Simulation summary

r2SCAN gives a Ga atom (bonded to 4 O; 2.45 Å from the defect) at interstitial H (charge +1; as a hydroxyl; nearest metals Ga at 2.5 Å, In at 2.5 Å, In at 2.6 Å, In at 2.6 Å and In at 3.1 Å) in amorphous ternary oxide containing indium and gallium in a mole ratio of 3 to 1 (remark: not checked against measurements; a learned potential made the glass; without the cell's charged background, about 0.2 eV higher per unit of positive charge; with the core hole its sign may differ) an initial-state contribution to the Ga 1s binding energy shift from the average over Ga atoms in the defect-free film of 0.14 eV and an initial-state ΔBE(Ga 1s) vs. the same atom without the defect of -0.03 eV.

HSE06 predicts that Cd on Ga's site next to Zn on Ga's site in wurtzite GaN (P63mc) (in its lowest form at each charge) (remark: not checked against measurements) has a formation energy relative to the unstrained crystal at -1.5% hydrostatic volume strain, defect charge 0 of 189 meV, a formation energy relative to the unstrained crystal at +1.5% hydrostatic volume strain, defect charge 0 of -188 meV, a change in defect formation energy at -2% biaxial strain in the (001) plane for charge state 0 of 205 meV, a change in defect formation energy at +2% biaxial strain in the (001) plane for charge state 0 of -291 meV, a change in defect formation energy at -1% strain under uniaxial stress along [100] for charge state 0, most favorable orientation of 22 meV and a change in defect formation energy at +1% strain under uniaxial stress along [100] for charge state 0, most favorable orientation of -61 meV.

PBEsol on HSE06 geometries predicts that the point defect Ca_Si in 4H-silicon carbide (P6₃mc) (4H polytype, charge -1, spin 1/2, on the quasi-cubic site of Si, about Cs symmetry, nucleus: Si with 4 C at 1.87 to 1.89 Å, 3.21 Å from the atom with the most spin) (remark: rough, as it's sensitive to the k-mesh; the isotropic part lacks core polarization) has a Si-29 contact hyperfine constant of -5.48 MHz and an axial component b of the ²⁹Si hyperfine tensor (A∥ = a + 2b) of -0.48 MHz.

LC-ωPBE-D3(BJ)/SMD//B3LYP-D4 predicts that HF₂⁻-induced Si–Si cleavage of Si(SiH₃)F₂-SiH₃ in water (cluster model for Si) (no additional explicit H2O molecules, 1 mol/L etchant, associative route) (remark: this method missed its lab check; the change with temperature is unreliable; with so few waters the barrier may be far off) has a log10 of the per-bond transition state theory rate in s⁻¹ at 80 °C in 1 M etchant of 1.9.

r²SCAN molecular dynamics gives the recoil ejection of Br from the surface of aluminum (111) (clean starting surface, added bromine coverage 4.8 nm⁻²) (Br recoil perpendicular to and away from the surface, outermost site, 1 Br–Al surface bond, cell area 0.83 nm², 0 K) (remark: not checked against measurements) an estimated outward kinetic energy Ek retained by Br₃Al after ejection by a recoil of 3.912 eV of 0.17 eV, an estimated outward kinetic energy Ek retained by Br₂Al after ejection by a recoil of 4.039 eV of 0.18 eV, an estimated outward kinetic energy Ek retained by Br₂Al after ejection by a recoil of 4.305 eV of 0.39 eV, an estimated outward kinetic energy Ek retained by Br₂Al after ejection by a recoil of 4.892 eV of 0.90 eV and an estimated outward kinetic energy Ek retained by Br₂Al after ejection by a recoil of 5.907 eV of 1.37 eV.

DD-RSH-CAM gives the point defect Bᵢ in ordered AlSb₀.₇₅As₀.₂₅ (P4̄3m) (alloy with ordered site occupancies) (remark: a lower state may be missing; this method missed its lab check) a q_max (stable charge states) of 1 e and a minimum stable charge q_min of -1 e.

HSE06 gives V_O defect in the interface region of a-ZrO₂ on a-SiO₂ (distance to interface 2 = 3.0 Å, in a-ZrO₂, Zr coordination number 4) (remark: one site in one model) a net spin magnetic moment in charge state 0 of 0.00 μ_B and a shortest Zr-Zr distance across the vacancy in charge state 0 of 3.15 Å.

PBEsol on HSE06 geometries predicts that the point defect Ta_Ga in β-gallia (charge +1, spin 1/2, on the Ga site with 6 O at a mean 2.00 Å, about Cs symmetry, nucleus: Ta with 6 O at 1.97 to 2.14 Å, part of the defect and with the most spin) (remark: transition-metal guests' couplings missed their lab check; sensitive to the k-mesh; much of the isotropic part may be the PAW potential's error; the PAW potential made test molecules' isotropic parts too large; rough, as it's sensitive to the k-mesh; the orbital term is left out, and may be large; the isotropic part lacks core polarization) has an isotropic part a_iso of the ¹⁸¹Ta hyperfine tensor of 135 MHz.

LAK on r²SCAN geometries predicts that an H atom (of a hydroxyl; nearest O at 1.017 and 3.07 Å; its O has Zn at 1.97 Å (which has 4 O), Zn at 2.00 Å (4 O), Zn at 2.05 Å (4 O); H at 1.30 Å) at two interstitial H from a split H2 (charge 0; as one H on metal and a hydroxyl; the metals nearest to either H are Zn at 1.6 Å, Zn at 2.3 Å, Zn at 2.4 Å, Zn at 2.4 Å and Zn at 2.6 Å) in amorphous ternary oxide containing indium and zinc in a mole ratio of 1 to 3 (remark: such values missed their lab check, which had only other elements; a learned potential made the glass) has a ²H C_Q of 0.168 MHz and an asymmetry parameter η of the electric field gradient tensor of 0.01.

HSE06 gives the point defect Ag_Ga in ordered Ga₀.₁₂₅Al₀.₈₇₅N (Cm) (alloy with ordered site occupancies) (remark: a further charge may be stable) a q_max (stable charge states) of 1 e and a minimum stable charge q_min of -2 e.

r²SCAN+rVV10 gives the reaction As-As + HF → As-F + H-As of one molecule with one As-As bond in As₂Se₃ in non-crystalline form (one 2.57 Å As–As bond picked for a low transition state, attacked As bonded to 2 Se and 1 As, leaving As bonded to 2 Se and 1 As at 93° and 104° to the bond) (remark: a learned potential made the glass) a ZPE(pre-reaction complex) − ZPE(free molecule) − ZPE(empty glass) of 0.04 eV and a zero-point contribution to the energy of reaction (referenced to the isolated molecule and pristine glass) of 0.00 eV.

r²SCAN with HSE06 band edges + a polaron self-interaction correction gives B on Si's site in Si2CN4 (Aea2) (remark: this method missed its lab check on levels) a reorganisation energy λ for electron capture by a centre of charge 0 of 1.45 eV, a ⟨ħω⟩ (e⁻ capture, initial q = 0) of 78 meV, a classical energy barrier to non-radiative electron capture by the defect in charge state 0 of 1.00 eV and an emission bandwidth at 300 K for electron capture by a center of charge 0 of 0.83 eV.